compound  system  theory  remark  interlayer distance between facing atomic planes [angstrom]  potential step (top vacuum minus bottom vacuum) [mV]  interlayer shear mode (SM) frequency for rigid layers [cm⁻¹]  rigid-layer compressional mode frequency [cm⁻¹]  average electrostatic potential at the top-layer atoms relative to the bottom-layer atoms [mV]
antiparallel-stacked SnS2 bilayer in the AbC AcB configuration  compressive normal stress of 8 GPa across the layers, letters run bottom to top, capital letters denote anions  LDA  not checked against measurements  2.221  112.3  45.6  74.3  112.1